Computed values

Si2O(PO4)2 [P-1]
functional: r²SCAN
electronic permittivity: 2.64
lowest optical vibration: 117 cm⁻¹
highest vibration at Γ, with the longitudinal shift: 1301 cm⁻¹
polar coupling factor 1/ε∞ − 1/ε0: 0.224

Rb2LiAlF6 [Fm-3m]
functional: r²SCAN
electronic permittivity: 2.11
lowest optical vibration at Γ: 117 cm⁻¹
highest vibration at Γ, with the longitudinal shift: 618 cm⁻¹
mean frequency of the polar vibrations: 158 cm⁻¹

MoO3 [Ima2]
functional: r²SCAN
electronic permittivity: 5.48
measured: MoO3 (Pnma): electronic permittivity 5 (300 K, average over directions)

La13Sc11O36 [P-1]
functional: r²SCAN
electronic permittivity: 4.61
lowest optical vibration at Γ: 58 cm⁻¹
highest vibration at Γ, with the longitudinal shift: 665 cm⁻¹
mean frequency of the polar vibrations: 129 cm⁻¹

ordered ZnTe0.25S0.75 [P-43m]
functional: r²SCAN
electronic permittivity: 6.08
lowest optical vibration at Γ: 78 cm⁻¹
highest vibration at Γ, with the longitudinal shift: 317 cm⁻¹
polar coupling factor 1/ε∞ − 1/ε0: 0.0581

BaCuF4 [Cmc21]
functional: PBEsol+U
electronic permittivity: 2.71
lowest optical vibration: 56 cm⁻¹
highest vibration at Γ, with the longitudinal shift: 551 cm⁻¹
total width of the hyperbolic ranges: 334 cm⁻¹
lowest polar vibration: 56 cm⁻¹

Na3AsS4 [Pmn2_1]
functional: r²SCAN
electronic permittivity: 3.26
lowest optical vibration at Γ: 38 cm⁻¹
highest vibration at Γ, with the longitudinal shift: 440 cm⁻¹
mean frequency of the polar vibrations: 182 cm⁻¹

BaP3 [C2/m]
functional: r²SCAN
electronic permittivity: 8.86

Ga2Te3 [Cc]
functional: r²SCAN
electronic permittivity: 9.64
lowest optical vibration at Γ: 41 cm⁻¹
highest vibration at Γ, with the longitudinal shift: 240 cm⁻¹

Al2HfO5 [P2/m]
functional: r²SCAN
electronic permittivity: 2.97
lowest optical vibration at Γ: 132 cm⁻¹
highest vibration at Γ, with the longitudinal shift: 1193 cm⁻¹

KCd(CO3)F [P-6m2]
functional: r²SCAN
electronic permittivity: 2.63
lowest optical vibration at Γ: -217 cm⁻¹
highest vibration at Γ, with the longitudinal shift: 1544 cm⁻¹

2H-WS2 [P63/mmc]
functional: r²SCAN
electronic permittivity: 10.65
measured: WS2 (3R, R3m): electronic permittivity 6.8 (along c, 77 K, derived from reflectance at 0.83 um, liquid-nitrogen temperature)

PaO(IO4) [P2_1]
functional: r²SCAN
electronic permittivity: 5.32
lowest optical vibration at Γ: 54 cm⁻¹
highest vibration at Γ, with the longitudinal shift: 802 cm⁻¹
mean frequency of the polar vibrations: 112 cm⁻¹
ions' part of the static permittivity: 34.0

Li2SiO3 [Cmc2_1]
functional: r²SCAN
electronic permittivity: 2.56
lowest optical vibration at Γ: 210 cm⁻¹
highest vibration at Γ, with the longitudinal shift: 1147 cm⁻¹
mean frequency of the polar vibrations: 416 cm⁻¹

LuSeCl [P2_1/m]
functional: PBE
electronic permittivity: 3.74
lowest optical vibration at Γ: 42 cm⁻¹
highest vibration at Γ, with the longitudinal shift: 225 cm⁻¹

ZnInGeN3 [P2_1]
functional: r²SCAN
electronic permittivity: 6.35
lowest optical vibration at Γ: 81 cm⁻¹
highest vibration at Γ, with the longitudinal shift: 766 cm⁻¹

Cs8Ta7SbF48 [R-3]
functional: r²SCAN
electronic permittivity: 2.13
lowest optical vibration at Γ: 20 cm⁻¹
highest vibration at Γ, with the longitudinal shift: 684 cm⁻¹

BaPb2F6 [Immm]
functional: HSE06
electronic permittivity: 2.72
lowest optical vibration: 28 cm⁻¹
top vibration frequency: 331 cm⁻¹

monoclinic InGaO3 [C2/m]
functional: r²SCAN
electronic permittivity: 3.86

Cs2P3 [Fmmm]
functional: r²SCAN
electronic permittivity: 4.53

LaGeTaO6 [P312]
functional: r²SCAN
electronic permittivity: 4.05
lowest optical vibration at Γ: 93 cm⁻¹
highest vibration at Γ, with the longitudinal shift: 762 cm⁻¹
mean frequency of the polar vibrations: 142 cm⁻¹

BiF5 [I4/m]
functional: HSE06
electronic permittivity: 2.04
lowest optical vibration at Γ: 65 cm⁻¹
highest vibration at Γ, with the longitudinal shift: 647 cm⁻¹

zircon-type ScPO4 [I4_1/amd]
functional: r²SCAN
electronic permittivity: 3.55

alpha-LaB3O6
functional: r²SCAN
electronic permittivity: 3.16
lowest optical vibration at Γ: 106 cm⁻¹
highest vibration at Γ, with the longitudinal shift: 1552 cm⁻¹